At the r²SCAN+rVV10 level, Fr2PtS2 in Immm shows a hole mass (along a) of 0.83 m_e, a hole mass (along b) of 0.98 m_e and a hole mass (along c) of 1.4 m_e.
According to r²SCAN+rVV10, C5H6AgClN4O6 in P-1 has a hole mass (at 3° from a) of 8.0 m_e.
At the r²SCAN+U level, Li2MnSn3O8 in R-3m shows a hole mass (in the ab plane) of 16 m_e.
At the r²SCAN+U level, K3UCl7 in Cm shows a hole mass (at 4° from the normal to the ab plane) of 20 m_e and a hole mass (along b) of 34 m_e.
According to DFT-r2SCAN, BaSn2O3 in Cmcm has a hole mass (along c) of 0.29 m_e, a hole mass (along a) of 0.37 m_e and a hole mass (along b) of 0.84 m_e.
According to r²SCAN+rVV10, Mg2BeCl6 in C2/c has a hole mass (at 14° from the normal to the bc plane) of 4.1 m_e, a hole mass (along b) of 7.5 m_e and a hole mass (at 14° from c) of 9.5 m_e.
According to r²SCAN+U+rVV10, CsDyMnBr6 in P312 has a hole mass (in the ab plane) of 6.3 m_e and a hole mass (along c) of 12 m_e.
At the r²SCAN+rVV10 level, K4Tb3TmSe8 in R-3m shows a hole mass (in the ab plane) of 0.49 m_e and a hole mass (along c) of 2.9 m_e.
According to DFT-r2SCAN, CsK2LiH4 in Cmcm has a hole mass (along a) of 2.5 m_e, a hole mass (along c) of 4.3 m_e and a hole mass (along b) of 4.8 m_e.
At the r²SCAN+rVV10 level, Cs3NbOS3 in R3m shows a hole mass (in the ab plane) of 1.7 m_e and a hole mass (along c) of 4.2 m_e.
At the r²SCAN+U level, TlFe3(CO3)4 in C2 shows a hole mass (along b) of 31 m_e and a hole mass (at 8° from a) of 42 m_e.
According to r²SCAN+rVV10, C6H10S in C2/c has a hole mass (at 16° from [101]) of 4.8 m_e, a hole mass (along b) of 11 m_e and a hole mass (at 19° from [10−1]) of 29 m_e.
At the DFT-r2SCAN level, CdInIO6 in P-31c shows a hole mass (in the ab plane) of 4.2 m_e and a hole mass (along c) of 2.7 m_e.
At the r²SCAN+U+rVV10 level, KYFeCl6 in C2 shows a hole mass (at 5° from a) of 13 m_e and a hole mass (at 5° from the normal to the ab plane) of 24 m_e.
According to DFT-r2SCAN, YSbO4 in P21/c has a hole mass (along b) of 5.0 m_e, a hole mass (at 5° from [101]) of 5.4 m_e and a hole mass (at 6° from [10−1]) of 8.0 m_e.
According to r²SCAN+U, MgNb4VO12 in P1 has a hole mass (at 11° from [1−10]) of 11 m_e and a hole mass (at 9° from the normal to the ab plane) of 39 m_e.
At the DFT-r2SCAN level, Pu4MoO10 in R-3m shows a hole mass (in the ab plane) of 3.3 m_e.
According to DFT-r2SCAN, Cs2SrCd2O4 in C2/m has a hole mass (at 2° from [10−1]) of 2.2 m_e, a hole mass (along b) of 2.5 m_e and a hole mass (at 22° from the normal to the ab plane) of 7.2 m_e.
At the r²SCAN+rVV10 level, NaGa2Br3 in I4/mmm shows a hole mass (in the ab plane) of 0.29 m_e and a hole mass (along c) of 34 m_e.
According to r²SCAN+rVV10, C8H12O8Si in P-421c has a hole mass (in the ab plane) of 18 m_e and a hole mass (along c) of 3.5 m_e.
At the DFT-r2SCAN level, Hf2N2Se in Immm shows a hole mass (along a) of 0.30 m_e, a hole mass (along b) of 0.54 m_e and a hole mass (along c) of 1.5 m_e.
According to DFT-r2SCAN, Th4CmO10 in I4/mmm has a hole mass (in the ab plane) of 1.3 m_e and a hole mass (along c) of 39 m_e.
According to DFT-r2SCAN, Ra3In2O5Cl2 in I4/mmm has a hole mass (in the ab plane) of 0.62 m_e.
According to DFT-r2SCAN, TlAc2OsO8 in P-1 has a hole mass (at 4° from [1−10]) of 4.0 m_e, a hole mass (at 20° from [110]) of 9.7 m_e and a hole mass (at 14° from c) of 14 m_e.
At the DFT-r2SCAN level, FrTl(SO4)2 in R-3 shows a hole mass (in the ab plane) of 5.7 m_e and a hole mass (along c) of 6.2 m_e.
According to r²SCAN+rVV10, RbSrInBr6 in P-31c has a hole mass (in the ab plane) of 24 m_e and a hole mass (along c) of 4.7 m_e.
At the DFT-r2SCAN level, ZnSc2S4 in Pnma shows a hole mass (along a) of 0.48 m_e, a hole mass (along b) of 0.60 m_e and a hole mass (along c) of 1.0 m_e.
According to DFT-r2SCAN, strontium pyroarsenate in C2/m has a hole mass (along b) of 2.5 m_e, a hole mass (normal to the ab plane) of 3.5 m_e and a hole mass (along a) of 10 m_e.
According to r²SCAN+rVV10, Cs2Ca2BiAs in P4mm has a hole mass (in the ab plane) of 1.6 m_e and a hole mass (along c) of 22 m_e.
At the r²SCAN+rVV10 level, Ba3NbAs3O in Pnma shows a hole mass (along c) of 0.54 m_e, a hole mass (along a) of 0.88 m_e and a hole mass (along b) of 3.1 m_e.
At the DFT-r2SCAN level, SrBeTh2N4 in Cmcm shows a hole mass (along a) of 0.78 m_e, a hole mass (along b) of 1.5 m_e and a hole mass (along c) of 5.8 m_e.
According to DFT-r2SCAN, LaPu2N4 in Cmc21 has a hole mass (along b) of 1.7 m_e, a hole mass (along a) of 3.7 m_e and a hole mass (along c) of 14 m_e.